We ran DD-PBE0 on HSE06 geometries on a Ga(Al) center in α-aluminum oxide in R-3c (charge -1, spin 1/2, about C3 symmetry, nucleus: O with 4 Al at 1.82 to 2.03 Å, 4.2 Å from the atom with the most spin, mean of 3 alike) (remark: this charge is never the stable one; the sign means little, as η is near 1) and found that its quadrupole coupling eQVzz/h of ¹⁷O is 2.17 MHz.

When the H(i)–C(O) complex in β-gallium(III) oxide (charge 0, spin 1/2, on the O site with 3 Ga at a mean 1.91 Å, about Cs symmetry, nucleus: O with 3 Ga at 1.84 to 1.94 Å, 3.0 Å from the atom with the most spin, mean of 2 alike) is calculated with r2SCAN on HSE06 geometries (remark: this charge is never the stable one), the quadrupole coupling eQVzz/h of ¹⁷O is 6.57 MHz and the net spin on the atom (in its Voronoi cell) is 0.015 electrons.

We ran r2SCAN on HSE06 geometries on a N(i) center in zinc(II) oxide (charge +2, spin 1/2, about Cs symmetry, nucleus: O with 4 Zn at 1.93 to 1.97 Å, 2.71 Å from the atom with the most spin, mean of 2 alike) (remark: this charge is never the stable one; the sign means little, as η is near 1) and found that its quadrupole coupling eQVzz/h of ¹⁷O is -1.84 MHz.

When the O(i)–Hf(In) complex in IGZO in P2/m (Ga and Zn ordered in rows, charge +2, spin 1/2, on the In site with 6 O at a mean 2.19 Å, about Cs symmetry, nucleus: O with 1 O at 1.32 Å, 1 Ga at 2.22 Å and 1 Hf at 2.30 Å, part of the defect and with the most spin) is calculated with DD-PBE0 on HSE06 geometries (remark: the sign means little, as η is near 1), the quadrupole coupling eQVzz/h of ¹⁷O is 13.5 MHz.

We ran r2SCAN on HSE06 geometries on Pb on Si's site in α-quartz SiO2 in P3221 (charge +1, spin 1/2, about C1 symmetry, nucleus: O with 2 Si at 1.59 to 1.64 Å, 2.54 Å from the atom with the most spin) (remark: HSE06, which gave the structure, may spread the hole too far) and found that its quadrupole coupling eQVzz/h of ¹⁷O is -4.31 MHz and its net spin on the atom (in its Voronoi cell) is 0.086 electrons.

When a Sb(Zr) center in baddeleyite (zirconium dioxide) (charge 0, spin 1/2, about C1 symmetry, nucleus: O with 3 Zr at 2.15 to 2.23 Å and 1 Sb at 2.30 Å, 2.3 Å from the atom with the most spin) is calculated with r2SCAN on HSE06 geometries (remark: this charge is never the stable one), the quadrupole coupling eQVzz/h of ¹⁷O is -2.16 MHz and the net spin on the atom (in its Voronoi cell) is 0.127 electrons.

When the V(O)–N(O) complex in hafnon (hafnium orthosilicate) (charge +2, spin 1/2, about Cs symmetry, nucleus: O with 1 Si at 1.63 Å and 2 Hf at 2.14 to 2.19 Å, 2.95 Å from the atom with the most spin, mean of 2 alike) is calculated with r2SCAN on HSE06 geometries (remark: the sign means little, as η is near 1), the quadrupole coupling eQVzz/h of ¹⁷O is -2.49 MHz.

When F on O's site next to interstitial F in bixbyite In2O3 in Ia-3 (charge +1, spin 1/2, about C1 symmetry, nucleus: O with 4 In at 2.09 to 2.45 Å and 1 F at 2.39 Å, with the most spin) is calculated with r2SCAN on HSE06 geometries, the quadrupole coupling eQVzz/h of ¹⁷O is -6.89 MHz and the net spin on the atom (in its Voronoi cell) is 0.419 electrons.

We ran r2SCAN on HSE06 geometries on the V(O)–Mg(Hf) complex in baddeleyite-type hafnia (charge -1, spin 1/2, on the O site with 3 Hf at a mean 2.08 Å, about C1 symmetry, nucleus: O with 3 Hf at 2.05 to 2.11 Å, 2.11 Å from the atom with the most spin) and found that its quadrupole coupling eQVzz/h of ¹⁷O is -1.14 MHz and its net spin on the atom (in its Voronoi cell) is 0.056 electrons.

We ran r2SCAN on HSE06 geometries on a V(Ti) center in rutile (titania) (charge -3, spin 1/2, about C1 symmetry, nucleus: O with 3 Ti at 1.89 to 2.06 Å, 2.83 Å from the atom with the most spin) (remark: this charge is never the stable one) and found that its quadrupole coupling eQVzz/h of ¹⁷O is 1.51 MHz and its net spin on the atom (in its Voronoi cell) is 0.026 electrons.

We ran r2SCAN on HSE06 geometries on a Ge(Hf) center in HZO in Pc (polar orthorhombic phase, Hf and Zr in alternate (001) planes, charge -1, spin 1/2, about C1 symmetry, nucleus: O with 2 Zr at 2.12 to 2.19 Å, 1 Hf at 2.20 Å and 1 Ge at 2.31 Å, 2.31 Å from the atom with the most spin) (remark: this charge is never the stable one) and found that its quadrupole coupling eQVzz/h of ¹⁷O is 1.11 MHz and its net spin on the atom (in its Voronoi cell) is 0.092 electrons.